First-principles data

HSE06 run on CoAg2Cu2 (Fmmm) finished: DOS near E_F (about ±0.4 eV) = 0.251 states/eV per atom, spin polarization near the Fermi level = -9.74 %, maximum spin magnetic moment on a single atom = 1.900 μ_B
r2SCAN run on La2Pd4GeAs3 (C222), Si substituting for As (5-fold site), 1 in 9 finished: DOS near E_F (about ±0.4 eV) = 0.414 states/eV per atom
r2SCAN run on Y8Ru (P-62m) finished: DOS near E_F (about ±0.4 eV) = 1.212 states/eV per atom
r2SCAN run on SrAg2Si2 (I4/mmm) finished: DOS near E_F (about ±0.4 eV) = 0.294 states/eV per atom
r2SCAN run on Mn2CoAl2B2 (Cmmm), Cu_Co center, substituted fraction x = 1/5 (remark: doubtful) finished: DOS near E_F (about ±0.4 eV) = 0.355 states/eV per atom, spin polarization near the Fermi level = 27.25 %, net spin magnetisation per cell = 5.279 μ_B, maximum spin magnetic moment on a single atom = 0.853 μ_B
vdW-DF run on TaWS2Te2 (P-6m2) finished: DOS near E_F (about ±0.4 eV) = 0.633 states/eV per atom
r2SCAN run on SrWGaO5 (C2/c), vanadium substitutional on W, substituted fraction x = 1/4 (remark: doubtful) finished: DOS near E_F (about ±0.4 eV) = 0.164 states/eV per atom, spin polarization near the Fermi level = 48.33 %, net spin magnetisation per cell = 2.998 μ_B
r2SCAN run on Zr2Ir2CoNiAl2 (P-4m2) finished: DOS near E_F (about ±0.4 eV) = 0.454 states/eV per atom, spin polarization near the Fermi level = 31.88 %, maximum spin magnetic moment on a single atom = 1.480 μ_B
OFR2 run on SrAgCuGe2 (I-4m2), Al_Ge center, x_Al = 25% finished: DOS near E_F (about ±0.4 eV) = 0.347 states/eV per atom
LDA run on HfZr2TaSe8 (P2/m), S substituting for Se (site 3 of 4), 1 in 16 finished: DOS near E_F (about ±0.4 eV) = 0.326 states/eV per atom
HSE06 run on Sr9In3O2 (P-3m1), Vac_In⁰ center (site 1 of 2), simulation box of 28 atoms finished: DOS near E_F (about ±0.4 eV) = 0.613 states/eV per atom
HSEsol run on Sr2Rh4NiSb3 (P-4m2) finished: DOS near E_F (about ±0.4 eV) = 0.545 states/eV per atom, spin polarization near the Fermi level = -7.50 %, maximum spin magnetic moment on a single atom = 0.987 μ_B
HSE06+D3(BJ) run on Hf4PtSe6Te4 (P3m1), Pt_Se⁰ center (site 4 of 6), simulation box of 45 atoms (remark: doubtful: the average over energy may be far from the value at the Fermi level itself, and can even change the other way) finished: DOS near E_F (about ±0.4 eV) = 0.083 states/eV per atom
PBEsol run on Na5GaGe2 (P21/m) finished: DOS near E_F (about ±0.4 eV) = 0.180 states/eV per atom
HISS run on TiTaAlC (P-6m2), S_C center, substituted fraction x = 1/8 finished: DOS near E_F (about ±0.4 eV) = 0.282 states/eV per atom
HSE06+D3(BJ) run on Hf3S4Te2 (C2/m), Bi_Hf center (5-fold site), substituted fraction x = 1/9 (remark: doubtful: the average over energy may be far from the value at the Fermi level itself, and can even change the other way) finished: DOS near E_F (about ±0.4 eV) = 0.100 states/eV per atom
HSE06 run on FeMnPtPd2Ni3 (Pm) (remark: doubtful: the cell isn't fully relaxed) finished: DOS near E_F (about ±0.4 eV) = 0.381 states/eV per atom, spin polarization near the Fermi level = -35.69 %, maximum spin magnetic moment on a single atom = 4.263 μ_B
PBEsol run on Y2FeIn8 (Cmmm) (remark: not the ground state; doubtful) finished: DOS near E_F (about ±0.4 eV) = 0.532 states/eV per atom
r2SCAN+rVV10 run on TaMo2CrN2 (P4mm), neutral N vacancy (next to 4 Cr, 1 Mo and 1 Ta), 24-atom cell (remark: doubtful) finished: DOS near E_F (about ±0.4 eV) = 0.410 states/eV per atom, spin polarization near the Fermi level = 30.09 %, net spin magnetisation per cell = 8.349 μ_B, maximum spin magnetic moment on a single atom = 2.448 μ_B
r2SCAN run on Ba2SrIn (P4mm), Ba_In⁰ center, simulation box of 32 atoms finished: DOS near E_F (about ±0.4 eV) = 1.151 states/eV per atom
HSE06 run on Pt2Bi3Te (P-3) finished: DOS near E_F (about ±0.4 eV) = 0.379 states/eV per atom
PBEsol run on Zr5Ge3N (P63/mcm) finished: DOS near E_F (about ±0.4 eV) = 0.459 states/eV per atom, G_VRH = 102.6 GPa, Hill Young's modulus E_H = 252.3 GPa, elastic constant C11 = 312.7 GPa, elastic constant C12 = 94.63 GPa, elastic constant C13 = 77.80 GPa
r2SCAN+SOC run on Ta4B3Sn (P63/mmc) finished: DOS near E_F (about ±0.4 eV) = 0.232 states/eV per atom
r2SCAN run on Fe3Ir (P4/mmm), Ir_Fe⁰ center (next to 4 Fe and 4 Ir), simulation box of 32 atoms finished: DOS near E_F (about ±0.4 eV) = 0.497 states/eV per atom, spin polarization near the Fermi level = -24.72 %, net spin magnetisation per cell = 73.57 μ_B, maximum spin magnetic moment on a single atom = 2.999 μ_B